First-principles data

[PBEsol] ZrGeO4 (I41/a), Pt substituting for Zr, 1 in 4: substitution energy = 11.1 eV
[PBEsol] NaH3N2C2O3 (P21/m), substitutional P impurity at the O site (P_O) (site 1 of 3), 1 in 12: substitution energy = 4.0 eV
[AM05] Mg3SnSe4 (I-42m), substitutional Pb impurity at the Sn site (Pb_Sn), 1 in 5 (remark: doubtful: it includes the strain energy of another functional's geometry): substitution energy = -0.4 eV
[r2SCAN+SOC] MgRuRhSi (F-43m), substitutional Ge impurity at the Si site (Ge_Si), 1 in 8: substitution energy = 0.8 eV
[LDA] GaAl2P3 (Pm), substitutional Se impurity at the P site (Se_P) (site 4 of 6), 1 in 12 (remark: doubtful: it includes the strain energy of another functional's geometry): substitution energy = 0.5 eV
[revTPSS] BaSiSe3 (C2/m), substitutional In impurity at the Si site (In_Si), 1 in 8 (remark: doubtful: it includes the strain energy of another functional's geometry): substitution energy = 1.5 eV
[MACE-MPA-0 (machine-learned potential)] CaGe2O5 (P-1), substitutional As impurity at the O site (As_O) (site 1 of 5), 1 in 20 (remark: doubtful): substitution energy = 6.2 eV
[HSE06] Cu3Si (C2/m), Bi substituting for Si, 1 in 8: substitution energy = 1.2 eV
[PBEsol] TiIrCoAl (P4mm), Ni substituting for Ir, 1 in 8: substitution energy = 0.7 eV
[BEEF-vdW] Ba2In2Bi2P (C2/m), substitutional Si impurity at the Bi site (Si_Bi), 1 in 8 (remark: doubtful: it includes the strain energy of another functional's geometry): substitution energy = 1.1 eV
[PBEsol] L12 TaCo3 (Pm-3m), substitutional Pd impurity at the Ta site (Pd_Ta), 1 in 8: substitution energy = 2.9 eV
[PET-OMat-S (machine-learned potential)] Ni2In-type MnCoGe, substitutional Ga impurity at the Ge site (Ga_Ge), 1 in 12: substitution energy = 0.1 eV
[r2SCAN] Ta2WN3 (P31m), substitutional Nb impurity at the Ta site (Nb_Ta), 1 in 12 (remark: doubtful: the cell's symmetry or starting geometry may have kept it from a lower structure): substitution energy = -0.2 eV
[PET-OMat-S (machine-learned potential)] Pd2B (Pnnm), substitutional Ti impurity at the Pd site (Ti_Pd), 1 in 16: substitution energy = 0.4 eV
[HSE06] ordered Sc0.875Al0.125N (Pmmm), substitutional C impurity at the N site (C_N) (site 1 of 4), 1 in 16: substitution energy = 4.4 eV
[optB88-vdW] NbW3Se6Te2 (Pm), substitutional Mo impurity at the W site (Mo_W) (site 1 of 3), 1 in 6 (remark: doubtful: it includes the strain energy of another functional's geometry): substitution energy = -0.4 eV
[HSE06] Ta4Mo3 (I4/mmm), substitutional Zr impurity at the Ta site (Zr_Ta) (14-fold site), 1 in 20 (remark: doubtful: it includes the strain energy of another functional's geometry): substitution energy = 0.9 eV
[r2SCAN] AuCu6Sn5 (P-6m2), substitutional Mn impurity at the Cu site (Mn_Cu) (site 1 of 3), 1 in 18: substitution energy = 0.1 eV
[r2SCAN] Rb2HgSnTe4 (I-42m), substitutional Sr impurity at the Rb site (Sr_Rb), 1 in 8 (remark: doubtful: it includes the strain energy of another functional's geometry): substitution energy = -0.7 eV
[AM05] Hf3SnO8 (P2), Ta substituting for Hf (site 1 of 3), 1 in 6 (remark: doubtful: it includes the strain energy of another functional's geometry): substitution energy = 2.6 eV
[r2SCAN+rVV10] Ca2Cu4AlGe3 (C222), Co substituting for Cu (site 2 of 3), 1 in 12 (remark: doubtful: it includes the strain energy of another functional's geometry): substitution energy = 0.1 eV
[HSE06] CaPdCuZn (R3m), substitutional Sr impurity at the Ca site (Sr_Ca), 1 in 8: substitution energy = 0.1 eV
[TM] NbTe5 (Cmcm), substitutional Ta impurity at the Nb site (Ta_Nb), 1 in 6 (remark: doubtful: it includes the strain energy of another functional's geometry): substitution energy = 0.4 eV
[r2SCAN] γ-CuTi-type TiAg, substitutional Sn impurity at the Ti site (Sn_Ti), 1 in 16: substitution energy = -0.1 eV